Computed values

formula	space group	system	theory	result
NaBaP	P-62m	at 300 K	r²SCAN+rVV10	median free path (heat carriers) 31 nm; median speed (heat carriers) 2.2 km/s; median lifetime (heat carriers) 13 ps
PdH2S4O14	P21/c	-	r²SCAN+rVV10	rms displacement along one axis at 298 K (Pd) 0.110 Å; rms displacement along one axis at 298 K (H) 0.185 Å; rms displacement along one axis at 298 K (S) 0.116 Å; rms displacement along one axis at 298 K (O) 0.144 Å
BaRh2Si9	C2/c	-	HSE06 + spin-orbit coupling	undoped conductivity over relaxation time (300 K) 0.0045 ×10¹⁸ per Ω m s; undoped conductivity over relaxation time (600 K) 0.32 ×10¹⁸ per Ω m s; undoped conductivity over relaxation time (900 K) 1.7 ×10¹⁸ per Ω m s
lonsdaleite silicon	-	at 600 K	r2SCAN	lattice thermal conductivity within one 100 nm grain (a) 26 W/(m K); lattice thermal conductivity within one 100 nm grain (b) 26 W/(m K); lattice thermal conductivity within one 100 nm grain (c) 22 W/(m K)